Calculated properties

Crystal, Space group, System, Theory, Result, experiment
Hf₂ReRh, P4/mmm, -, r2SCAN, magnetic moment per atom 0.00 μ_B/atom, -
Tc3C2, P-6m2, -, r2SCAN, magnetic moment per atom 0.00 μ_B/atom, -
CaY₂HfSe₆, Pmn2₁, -, r²SCAN+rVV10, crystallographic density D_x 6.12 g/cc; energy relative to the most stable decomposition products 82 meV per atom; energy of cohesion 5.33 eV atom⁻¹, -
claudetite (As₂O₃), P2₁/c, -, HSE06, calculated bandgap energy 5.00 eV, band gap = 4.0 eV (monoclinic)
La₄Ti₃O₁₂, R3̄, -, r2SCAN, shear modulus G 78 GPa; elastic modulus 202 GPa, -
GdCu11(BO4)(PO4)3, Cm, -, HSE06, calculated bandgap energy 2.11 eV, -
HfZr₄N, C2/c, -, r2SCAN, volume per atom 20.0 Å³/atom, -
Ca₈PtGe₁₅O₄₀, Cm, -, r2SCAN, ion-clamped dielectric constant (r²SCAN) 3.84, -
AgCr₂Se₄, R3̄m, -, r2SCAN, shear modulus G 13 GPa; elastic modulus 35 GPa, -
ZrSi, P2₁/c, no spin, r2SCAN, ΔH_f -0.66 eV atom⁻¹, ZrSi (phase not stated): formation enthalpy = -155 kJ/mol (298 K)
TiRe4N3, P-6m2, -, r2SCAN, bulk modulus B 388 GPa, -
Ag₂CuAsO₄, P1, -, r2SCAN, ΔH_f -0.76 eV atom⁻¹, -